Computed values

reaction MoO2Br2(g) + 3/2 N2H4(g) → Mo(s) + 3/2 N2(g) + 2 HBr(g) + 2 H2O(g); CCSD(T) with measured sublimation enthalpies; 298 K reaction enthalpy -1.99 eV
reaction Co(acac)3(g) + 3 Al(CH3)2Cl(g) → CoAl(s) + 1/2 AlCl3(g) + 3/2 AlCl(g) + 21/4 C2H4(g) + 6 CO(g) + 9/2 CH4(g), acac: acetylacetonate; ωB97M(2) with measured sublimation enthalpies and rev-vdW-DF2's formation energy of the solid (remark: the same calculation in ωB97M-V missed its lab check); 298 K reaction enthalpy 8.07 eV
the reaction Mo(N(CH3)2)4(g) + 2 SiH4(g) → MoSi2(s) + 4 CH3NCH2(g) + 6 H2(g); CCSD(T) with measured sublimation enthalpies and rev-vdW-DF2's formation energy of the solid; 298 K reaction enthalpy -0.03 eV
the reaction Ru(PhEt)(chd)(g) + 16 O3(g) → Ru(s) + C6H6(g) + 8 CO2(g) + 6 H2(g) + 16 O2(g), PhEt: ethylbenzene, chd: 1,3-cyclohexadiene; CCSD(T) with measured sublimation enthalpies; 298 K reaction enthalpy -57.54 eV
the reaction Ni(Me-amd)2(g) + SiH2I2(g) → NiSi(s) + 2 HMe-amd(g) + I2(g), HMe-amd: N,N'-dimethylacetamidine, Me-amd: N,N'-dimethylacetamidinate; CCSD(T) with measured sublimation enthalpies and rev-vdW-DF2's formation energy of the solid; 298 K reaction enthalpy -0.65 eV
reaction Rh(C2H4)2Cp(g) + 18 H2O(g) → Rh(s) + 9 CO2(g) + 49/2 H2(g); ωB97M(2) with measured sublimation enthalpies (remark: the same calculation in ωB97M-V missed its lab check); 298 K reaction enthalpy 6.20 eV
reaction Cu(dmap)2(g) + 2 Al(CH3CH(CH2)CH3)3(g) → CuAl2(s) + Hdmap(g) + CH3N(CH3)CH2C(CH3)O(g) + 6 CH3C(CH2)CH3(g) + 3 H2(g), Hdmap: 1-dimethylamino-2-propanol, dmap: 1-dimethylamino-2-propoxide; ωB97M-V with measured sublimation enthalpies and rev-vdW-DF2's formation energy of the solid (remark: this method missed its lab check); 298 K reaction enthalpy 3.23 eV
reaction Ir(CH2CHCHCH2)Cp(g) + 9 (CH3)2NNH2(g) → Ir(s) + 9 CH3NCH2(g) + 9 HCN(g) + 29/2 H2(g); ωB97M(2) with measured sublimation enthalpies (remark: the same calculation in ωB97M-V missed its lab check); 298 K reaction enthalpy 10.99 eV
reaction 3 Rh(CH2CHCH2)(CO)2(g) + 4 SiH4(g) → Rh3Si4(s) + 3 CH3CHCH2(g) + 6 CO(g) + 13/2 H2(g); ωB97M-V with measured sublimation enthalpies and rev-vdW-DF2's formation energy of the solid (remark: this method missed its lab check); 298 K reaction enthalpy -6.88 eV
reaction TaI5(g) + 7/3 [AlI3]2(g) + 7 H2(g) → Al3Ta(s) + 5/3 AlI3(g) + 14 HI(g); CCSD(T) with measured sublimation enthalpies and rev-vdW-DF2's formation energy of the solid; 298 K reaction enthalpy 12.76 eV
reaction Ni(iPr-dad)2(g) + 4 SiH2I2(g) → NiSi2(s) + iPr-dad(g) + 2 SiI4(g) + CH3CHCH2(g) + CH2CCH2(g) + 2 HCN(g) + 6 H2(g), iPr-dad: 1,4-diisopropyl-1,4-diazabutadiene; ωB97M(2) with measured sublimation enthalpies and rev-vdW-DF2's formation energy of the solid (remark: the same calculation in ωB97M-V missed its lab check); 298 K reaction enthalpy 3.98 eV
the reaction 3 MoH2Cp2(g) + SiH3CH3(g) → Mo3Si(s) + 31/5 CpH(g) + 12/5 H2(g); ωB97M(2) with measured sublimation enthalpies and rev-vdW-DF2's formation energy of the solid (remark: the same calculation in ωB97M-V missed its lab check); 298 K reaction enthalpy 0.31 eV